First-principles data

r²SCAN-D4//ωB97X-D3(BJ) run on the gas-phase dissociative ionization e⁻ + GeF2Cl → GeFCl + F⁺ + 2 e⁻ (remark: not checked against measurements) finished: thermochemical threshold Eth(0 K) = 20.75 eV
HSE06 on r²SCAN geometries run on amorphous In-Ga-Zn oxide (In:Ga:Zn = 1:1:2), O atom (bonded to 2 In and 2 Zn at 1.93 to 2.45 Å), defect-free, quenched sample 6 (remark: such values missed their lab check; a learned potential made the glass) finished: oxygen-17 quadrupolar coupling C_Q = -3.65 MHz
LAK on r²SCAN geometries run on amorphous InGaZnO4 (cooled at 270 K/ps), O atom (bonded to 1 In and 3 Zn; 3.31 Å from the defect) at an O vacancy (charge 0; the missing O was bonded to 2 In and 1 Ga; nearest metals Ga at 1.7 Å, In at 2.0 Å, In at 2.5 Å, Zn at 2.9 Å and In at 3.0 Å) (remark: such values missed their lab check; a learned potential made the glass) finished: oxygen-17 quadrupolar coupling C_Q = 1.74 MHz
r2SCAN run on an extra Ta atom in amorphous Ta2N, relaxed from the largest voids, mean over sites (remark: this method missed its lab check; a learned potential made the glass; other atoms move most in some hops; the glass settled further at some sites; some hops don't start from their lowest state; single hops understate the barrier to diffusion) finished: migration barrier of the lowest-energy single hop, relative to its starting site = 2.01 eV, insertion energy at the transition state of the easiest hop, with respect to bulk Ta = 2.11 eV
DD-r²SCAN run on 4H-SiC [P63mc, hexagonal], Fe_i defect, overall spin moment 2 μB when the defect charge is 0, 1 μB when it is -1 (remark: from an extrapolated curve; such barriers missed their lab check, and real ones can be far lower) finished: classical electron capture barrier at charge 0 from the configuration coordinate diagram = 0.05 eV
r2SCAN run on H-terminated Si(100)-(2×1) (one H per dimer atom) after addition of 1.7 HF per nm², recoil ejection of SiF2 from the surface, whole SiF2 group kicked along the outward surface normal, 2 Si–Si bonds to the surface, group's Si atom 1.38 Å below the topmost atom, 1.18 nm² cell, 0 K (remark: Bader's method divides the host's own bonds unreliably) finished: pre-kick Bader charge of the kicked Si = 1.41 e, pre-recoil average Bader net charge of the silicon atoms bonded to it = 0.02 e
HSE06 on r²SCAN geometries run on In2O3 in the amorphous phase, O atom (bonded to 3 In; 3.82 Å from the defect) at an O vacancy (charge +2; the missing O was bonded to 4 In; nearest metals In at 2.5 Å, In at 2.6 Å, In at 2.6 Å, In at 2.8 Å and In at 3.3 Å) (remark: such values missed their lab check; a learned potential made the glass) finished: oxygen-17 quadrupolar coupling C_Q = -2.23 MHz
PBE0-D3(BJ)//ωB97X-D3(BJ) run on the gas-phase reaction Hf(CH3)2Cp2 + SiF(OH)(OSiH3)2 → Hf(OSiF(OSiH3)2)(CH3)Cp2 + CH4, second reactant: a molecular model of a silanol beside a fluoride; surface modeled: silica (remark: not checked against measurements) finished: ΔHr(T = 298 K) = -205.1 kJ/mol